First-principles data

*CoCl2 + *SiI3 → *CoCl + *SiClI3 on the mixed Co/Si-terminated CoSi2(110) surface
functional: harmonic transition-state theory on RPBE//rev-vdW-DF2
remark: close to its periodic image, so may depend on the cell's size; only an estimate, as no saddle converged
log10(k_f/s⁻¹) at 200 °C, per site at unit coverages: 0.8
log10(k_f/s⁻¹) at 300 °C, per site at unit coverages: 3.0
log10(k_f/s⁻¹) at 400 °C, per site at unit coverages: 4.6
log10 k_b (s⁻¹ per site, unit coverages) at 300 °C: 4.3

H scission step SiH2OC(CF3)(CHC(CF3)(O))* → SiHOC(CF3)(CHC(CF3)(O))* + H* on the (100) facet of Rh
functional: harmonic transition-state theory on r2SCAN+rVV10//rev-vdW-DF2
remark: the same calculation in rev-vdW-DF2 missed its lab check on barriers; the saddle is mainly another motion than the bond's breaking; further bonds break past the saddle
log10 k_fwd (s⁻¹) at 200 °C: 12.5
log10 k_fwd (s⁻¹) at 300 °C: 12.5
log10 k_fwd (s⁻¹) at 400 °C: 12.5
log10 k_b (s⁻¹ per site, unit coverages) at 300 °C: 2.0

reaction AlH3(N(CH3)3)* → AlH3* + N(CH3)3* on Al-terminated Al3Ti(110) precovered with 15.0 F per nm², in-plane cell area 1.4 nm²
functional: harmonic transition-state theory on rev-vdW-DF2
remark: this method missed its lab check on clean surfaces' barriers; the surface itself rearranges; the layer rearranges into a lower form than its reference; an adsorbed state may be short-lived; it may split as it lands; counts from the reactant's rearranged layer; may include a further rebuilding of the surface; may be too fast, as any rise to the separated fragments isn't counted
log10 k_fwd (s⁻¹) at 200 °C: -2.3
log10 k_fwd (s⁻¹) at 300 °C: 0.3
log10 k_fwd (s⁻¹) at 400 °C: 2.1

CHNH* → HCN* + H* on θ-CuAl2(101) (Al/Cu-terminated)
functional: harmonic transition-state theory on optB88-vdW//rev-vdW-DF2
remark: the same calculation in rev-vdW-DF2 missed its lab check on barriers
log10 k_fwd (s⁻¹) at 200 °C: 1.1
log10 k_fwd (s⁻¹) at 300 °C: 3.2
log10 k_fwd (s⁻¹) at 400 °C: 4.7
log10 k_b (s⁻¹ per site, unit coverages) at 300 °C: 2.3

Ir(CH2CHCH2)3(a) → Ir(CH2CHCH2)2(CH2CCH2)(a) + H(a) on the Ir(111) surface with a preadsorbed oxygen density of 5.0 atoms/nm², in-plane cell area 1.61 nm²
functional: harmonic transition-state theory on rev-vdW-DF2
remark: this method missed its lab check on clean surfaces' barriers; may be too fast, as any rise to the separated fragments isn't counted
log10 k_fwd (s⁻¹) at 200 °C: 9.4
log10 k_fwd (s⁻¹) at 300 °C: 10.1
log10 k_fwd (s⁻¹) at 400 °C: 10.6

CH3CH(CH3)OH(a) → CH3C(CH3)OH(a) + H(a) on the Mo(110) surface with a preadsorbed bromine density of 5.3 atoms/nm², in-plane cell area 1.12 nm²
functional: harmonic transition-state theory on rev-vdW-DF2
remark: this method missed its lab check on clean surfaces' barriers; the layer rearranges into a higher form than its reference, and a lower one may exist; may be too fast, as any rise to the separated fragments isn't counted
log10 k_fwd (s⁻¹) at 200 °C: 0.6
log10 k_fwd (s⁻¹) at 300 °C: 2.7
log10 k_fwd (s⁻¹) at 400 °C: 4.2
log10 of the reactive sticking coefficient at 300 °C, neglecting site blocking by the layer: -8.5

reaction AlH2(iPr-amd)* → AlH(iPr-amd)* + H* on Al/Cu-terminated η2-CuAl(001) (axes b < c < a), iPr-amd: N,N'-diisopropylacetamidinate
functional: harmonic transition-state theory on r2SCAN+rVV10//rev-vdW-DF2
remark: the same calculation in rev-vdW-DF2 missed its lab check on barriers
log10 k_fwd (s⁻¹) at 200 °C: 2.2
log10 k_fwd (s⁻¹) at 300 °C: 4.2
log10 k_fwd (s⁻¹) at 400 °C: 5.6
log10 k_b (s⁻¹ per site, unit coverages) at 300 °C: 6.5
log10 of the reactive sticking probability at 300 °C: 0.0

elementary step Ru(CO)4* → Ru(CO)3* + CO* on Ru(0001) at an H precoverage of 9.8 nm⁻², in-plane cell area 1.02 nm²
functional: harmonic transition-state theory on rev-vdW-DF2
remark: this method missed its lab check on clean surfaces' barriers; a ligand is bound by another atom than usual; it may split as it lands; may be too fast, as any rise to the separated fragments isn't counted
log10 k_fwd (s⁻¹) at 200 °C: 11.6
log10 k_fwd (s⁻¹) at 300 °C: 11.9
log10 k_fwd (s⁻¹) at 400 °C: 12.1

decomposition of Co(CO)3(NO)* to Co(CO)2(NO)* + CO* on the (110) face of CoAl terminated by both aluminum and cobalt and carrying 14.3 Al adatoms per square nanometer, in-plane cell area 0.91 nm²
functional: harmonic transition-state theory on optB88-vdW//rev-vdW-DF2
remark: the same calculation in rev-vdW-DF2 missed its lab check on clean surfaces' barriers; the surface itself rearranges; the layer rearranges into a lower form than its reference; an adsorbed state may be short-lived; only an estimate, as no saddle converged; may be too fast, as any rise to the separated fragments isn't counted
log10 k_fwd (s⁻¹) at 200 °C: 10.9
log10 k_fwd (s⁻¹) at 300 °C: 11.3
log10 k_fwd (s⁻¹) at 400 °C: 11.5

conversion of adsorbed Hf(CH3) and H into adsorbed Hf and CH4 on Si-terminated HfSi(210) (axes b < c < a)
functional: harmonic transition-state theory on RPBE//rev-vdW-DF2
remark: the saddle is only one stage's, and another may be higher; a lower minimum lies just before the saddle; DFT didn't follow the whole path
log10(k_f/s⁻¹) at 200 °C, per site at unit coverages: 7.3
log10(k_f/s⁻¹) at 300 °C, per site at unit coverages: 8.5
log10(k_f/s⁻¹) at 400 °C, per site at unit coverages: 9.3

the reaction AlH3(N(CH3)3)* → AlH3* + N(CH3)3* on Al-terminated RuAl(100) precovered with 13.0 F per nm², 1.07 nm² cell
functional: harmonic transition-state theory on RPBE//rev-vdW-DF2
remark: the layer rearranges into a higher form than its reference, and a lower one may exist; an adsorbed state may be short-lived; the surface itself rearranges; only an estimate, as no saddle converged; may be too fast, as any rise to the separated fragments isn't counted
log10 k_fwd (s⁻¹) at 200 °C: 0.6
log10 k_fwd (s⁻¹) at 300 °C: 2.8
log10 k_fwd (s⁻¹) at 400 °C: 4.4

reaction Ni(tmeda)Cl2* → Ni(CH3N(CH2)CH2CH2N(CH3)CH3)Cl2* + H* on Al/Ni-terminated NiAl(110) precovered with 5.5 C2H5 per nm², 1.64 nm² cell, tmeda: tetramethylethylenediamine
functional: harmonic transition-state theory on optB88-vdW//rev-vdW-DF2
remark: the same calculation in rev-vdW-DF2 missed its lab check on clean surfaces' barriers; the layer has a lower arrangement that the search missed; the search may have missed a lower arrangement of the layer; the barrier may be too low, as DFT didn't follow the whole path; may be too fast, as any rise to the separated fragments isn't counted
log10 k_fwd (s⁻¹) at 200 °C: -4.1
log10 k_fwd (s⁻¹) at 300 °C: -1.1
log10 k_fwd (s⁻¹) at 400 °C: 1.1
log10 of the reactive sticking coefficient at 300 °C, neglecting site blocking by the layer: -8.0